{"compound": "Ga2Al4P3As3", "space_group": "No. 156", "system": "Si_Ga center (site 1 of 2), 1 in 8", "method": "DFT (r2SCAN)", "lattice parameter a [Å]": 3.931, "cell parameter along the c axis [Å]": 19.36, "mean dopant-site bond length (CN = 4) [Å]": 2.341, "relative variation of the volume per atom [%]": -0.191}
{"compound": "YSc7N8", "space_group": "No. 47", "system": "Al_Sc center (site 3 of 4), 1 in 14", "method": "DFT (r2SCAN)", "lattice parameter a [Å]": 3.200, "length of lattice vector b [Å]": 4.539, "cell parameter along the c axis [Å]": 12.84, "mean dopant-site bond length (CN = 6) [Å]": 2.226, "relative variation of the volume per atom [%]": -1.306}